First-principles data

| Crystal | Case | Theory | Mean length of the stretching bonds [Å] |
|---|---|---|---|
| α-cristobalite SiO$_2$(101) with a single-silanol density of 4.9 nm⁻² | band of the Si-O stretch of OH bonded to Si and Ta (mixed with the Si-O stretch of OH bonded to Si; one mode per cell) at the reacting site before the step Ta-O-H* + HfCl4 → Ta-O-HfCl3* + HCl (earlier: TaCl5 binds at O-H and loses Cl as HCl, then H2O replaces the grafted group's Cl with OH, releasing HCl (four times)), computational cell 1.6 nm² in area | rev-vdW-DF2 | 1.656 |